DFT results

- rock-salt vanadium nitride (Fm-3m): BLYP local spin moment on V 0.56 Bohr magnetons
- bcc vanadium: SCAN local spin moment on V 0.18 Bohr magnetons
- VCo₃ (P6₃/mmc): GGA-PBE local spin moment on V 0.00 Bohr magnetons, local spin moment on Co 0.00 Bohr magnetons
- NaVSi2O6 (C2/c): BLYP local spin moment on V 1.48 Bohr magnetons
- corundum-type vanadium sesquioxide: BEEF-vdW local spin moment on V 1.30 Bohr magnetons [observed: ordered moment 1.2 μB (for V)]
- Sr₂(VO)₃(SeO₃)₅ (Pnma): r2SCANh local spin moment on V 0.71 Bohr magnetons
- cubic trivanadium silicide: rVV10 local spin moment on V 0.00 Bohr magnetons
- calcite-type vanadium borate: vdW-DF3-opt2 local spin moment on V 1.57 Bohr magnetons
- lacunar spinel GaV₄Se₈ (F-43m): r²SCAN local spin moment on V 1.28 Bohr magnetons
- Ru₂VSi (Fm-3m): PBE+D3 local spin moment on V 0.78 Bohr magnetons
- KV₄O₁₀ (Cmcm): GGA-PBE local spin moment on V 0.18 Bohr magnetons
- A15 vanadium-gallium: AM05 local spin moment on V 0.00 Bohr magnetons
- D022 VNi₃: optB88-vdW local spin moment on V 0.00 Bohr magnetons, local spin moment on Ni 0.00 Bohr magnetons
- hexavanadium tridecaoxide (V₆O₁₃) (C2/m): SCAN local spin moment on V 0.75 Bohr magnetons, local spin moment on O 0.14 Bohr magnetons
- 1T-vanadium(II) chloride: GGA-PBE local spin moment on V 2.32 Bohr magnetons
- MgCu2-type ZrV₂: MS2 local spin moment on V 0.55 Bohr magnetons